* Te$_{2}$As$_{2}$S, sheet, 2L, parallel, top-layer Te over bottom-layer As: r²SCAN+rVV10 computed smallest valence-to-conduction band gap at the same k-point 1.038 eV
* intermetallic Cu$_{6}$InSn in No. 129, m/n superlattice, m = 2, n = 2: r2SCAN volumetric mass density 9.180 g cm⁻³, average nearest-neighbor distance ⟨d$_{NN}$⟩ 2.687 Å, cell parameter a 3.837 Å, cell parameter along the c axis 15.10 Å, average distance from Sn to its 12 nearest neighbors 2.701 Å, average distance from In to its 12 nearest neighbors 2.698 Å
* intermetallic Ta$_{2}$Zn$_{3}$Pt$_{3}$ in No. 26, m/n superlattice, m = 2, n = 2: MACE-MPA-0 (machine-learned potential) modulus of rigidity (Hill average) 30.78 GPa, Hill-averaged Young's modulus 86.03 GPa, Poisson's ratio ν$_{H}$ in the Hill approximation 0.397, isotropic aggregate V$_{P}$ 3.469 km/s, transverse acoustic velocity v$_{T}$ in polycrystalline form 1.431 km/s, elastic-constant Debye temperature T$_{D}$ 192.2 K
* Zr2Ti2TeSSe6 in Pm, no. 6, (2+2) SL: r²SCAN+D3(BJ) average distance from Zr to its 6 nearest neighbors 2.679 Å, average distance from Ti to its 6 nearest neighbors 2.589 Å
* Hf$_{2}$Nb$_{2}$C$_{2}$SeS in No. 187, m/n superlattice, m = 1, n = 1: HSE06 computed band gap 0.00 eV
* Hf$_{3}$Zr$_{3}$GeBi$_{2}$ in No. 143, m/n superlattice, m = 2, n = 2: PET-MAD-S 1.6 (machine-learned potential) B$_{0}$ 107 GPa
* intermetallic TaMoRhCu$_{5}$ in No. 8, m/n superlattice, m = 2, n = 2: r2SCAN average DOS within approximately ±0.4 eV of the Fermi level 0.736 states/eV per atom
* In$_{2}$Ga$_{2}$N$_{3}$As in No. 156: r2SCAN average DOS within approximately ±0.4 eV of the Fermi level 0.069 states/eV per atom
* intermetallic Sc$_{2}$Os$_{3}$Co in No. 166: MACE-MPA-0 (machine-learned potential) B$_{0}$ 220 GPa
* BSe, sheet, 2L, parallel orientation, Se eclipsing Se: rVV10 binding energy per unit area between the two layers 0.263 J/m²
* intermetallic Ti$_{2}$Au in No. 139: PBEsol+DMFT highest long-lived on-site d-electron moment in the paramagnetic (PM) phase 0.097 μB, maximum instantaneous local moment of a d shell 1.662 μB, effective mass enhancement 1.166
* intermetallic Mg$_{4}$Y$_{6}$AlZn in No. 13, m/n superlattice, m = 2, n = 2: PBEsol formation energy from the elements -0.19 eV atom⁻¹
* TaTiW2 in Pmma, 4 + 4 superlattice: PBEsol V/N 16.0 A^3/atom
* Zn$_{2}$SSe in No. 122: MS0 m$_{e}$* 0.15 m_0
* titanium telluride TiTe in No. 187: PBEsol average DOS within approximately ±0.4 eV of the Fermi level 0.519 states/eV per atom
* intermetallic Ti$_{4}$NiPt in No. 129, m/n superlattice, m = 2, n = 2: HSE06 computed band gap 0.00 eV
* intermetallic Ti$_{2}$Ni in No. 139: r2SCAN formation energy from the elements -0.29 eV atom⁻¹; vs experiment: Ti2Ni (Fd-3m): formation enthalpy = -20 kcal/mol, or -0.289 eV/atom (298 K)
* NbB2 in R-3m: r2SCAN volumetric mass density 6.422 g cm⁻³, average nearest-neighbor distance ⟨d$_{NN}$⟩ 1.962 Å, cell parameter a 3.057 Å, cell parameter along the c axis 21.96 Å, average distance from Nb to its 10 nearest neighbors 2.422 Å; vs experiment: NbB2 (hexagonal, P6/mmm): density = 6.98 g/cm³
* cadmium tin selenide CdSnSe in No. 67: r2SCAN average DOS within approximately ±0.4 eV of the Fermi level 0.207 states/eV per atom
* NbCrB3 in Amm2, 1 + 1 superlattice: PBEsol volumetric mass density 6.617 g cm⁻³, average nearest-neighbor distance ⟨d$_{NN}$⟩ 1.962 Å, cell parameter a 3.028 Å, cell length b 3.144 Å, cell parameter along the c axis 18.70 Å, average distance from Cr to its 7 nearest neighbors 2.308 Å
* Ti$_{2}$Ta$_{2}$Ru$_{2}$Co$_{3}$Ni$_{3}$ in No. 160, m/n superlattice, m = 1, n = 1: r²SCAN+rVV10 average DOS within approximately ±0.4 eV of the Fermi level 1.257 states/eV per atom
* CrB-type YGe in No. 63: HSE06 V/N 22.6 A^3/atom
* cobalt nickel silicide CoNiSi$_{2}$ in No. 25, m/n superlattice, m = 1, n = 1: r2SCAN average DOS within approximately ±0.4 eV of the Fermi level 0.287 states/eV per atom, spin polarisation near the Fermi level -27.45 %, maximum site-projected spin moment 0.524 μB
* intermetallic NbWGa in No. 107: r2SCAN (remark: doubtful: two programs disagree under PBEsol) imaginary refractive index (589 nm) 2.828